{"formula": "trigonal Ag37Bi2", "sg": "P-3, no. 147", "xc": "r²SCAN", "density [g/cm³]": 10.35, "energy above competing phases [meV/atom]": 20, "cohesive energy [eV/atom]": 2.82, "states at Fermi level [per eV per atom]": 0.26}
{"formula": "triclinic Ni3IrAs3Se5", "sg": "P1, no. 1", "xc": "OFR2", "density [g/cm³]": 8.12, "states at Fermi level [per eV per atom]": 0.56}
{"formula": "orthorhombic Sr2Sc2O5", "sg": "Ima2, no. 46", "case": "N at the O position", "xc": "the study of a defect (r²SCAN, against HSE06's band edges)", "defect's formation energy in mid-gap, under the growth that favours it [eV]": 1.71}
{"formula": "rhombohedral Li8ThTe6", "sg": "R-3, no. 148", "xc": "r²SCAN+rVV10", "mean surface energy of the equilibrium shape [J/m²]": 0.41, "share of the equilibrium shape on its main form of face [%]": 49, "flatness of the equilibrium shape": 1.15, "elongation of the equilibrium shape": 1, "sphericity of the equilibrium shape": 0.91, "formation energy of a 5 nm particle [eV per atom]": -1.128}
{"formula": "rhombohedral Hf5Pt2Cu3In3Sn2", "sg": "R3m, no. 160", "xc": "r²SCAN+rVV10", "bulk modulus [GPa]": 132}
{"formula": "trigonal CoNi2", "sg": "P-3m1, no. 164", "xc": "r²SCAN", "formation energy [eV/atom]": 0.0}
{"formula": "monoclinic Cs4Li4Cu2Ga2Se5S3 (0 0 1)", "sg": "P2, no. 3", "xc": "r²SCAN", "remark": "may be polar", "surface energy [J/m2]": 0.8}
{"formula": "tetragonal Mg9Zn8Mn8O25", "sg": "I4/mmm, no. 139", "xc": "r²SCAN", "bulk modulus [GPa]": 172}
{"formula": "monoclinic SrLaMgSbO6", "sg": "Pc, no. 7", "xc": "r²SCAN", "bulk modulus [GPa]": 141}
{"formula": "hexagonal Y6RuTe2", "sg": "P-62m, no. 189", "xc": "r²SCAN+rVV10", "net magnetic moment [μB/atom]": 0.0}
{"formula": "orthorhombic W3CrNi4B4", "sg": "Pmn2_1, no. 31", "xc": "r²SCAN", "volume [Å³/atom]": 10}
{"formula": "RHO-type zeolite silica", "xc": "r²SCAN", "remark": "with most of the surface rearranged", "mean surface energy of the equilibrium shape [J/m²]": 1.01, "flatness of the equilibrium shape": 1, "elongation of the equilibrium shape": 1, "formation energy of a 5 nm particle [eV per atom]": -2.809, "experimental value": "SiO2 (phase not stated): mean surface energy 0.287 J/m²"}
{"formula": "monoclinic NiRuP6 (0 1 0)", "sg": "C2/m, no. 12", "case": "without spin polarization", "xc": "r²SCAN", "surface energy [J/m2]": 1.2}
{"formula": "tetragonal Rh4AgIn5 (2 1 0)", "sg": "P4/m, no. 83", "xc": "r²SCAN+rVV10", "work function [eV]": 4.4}
{"formula": "rhombohedral Mg3Sc4N6", "sg": "R-3m, no. 166", "xc": "r²SCAN", "net magnetic moment [μB/atom]": 0.0}
{"formula": "tetragonal Rh2WO6", "sg": "P4_2/mnm, no. 136", "xc": "r²SCAN+U", "density [g/cm³]": 8.30, "energy above competing phases [meV/atom]": -3}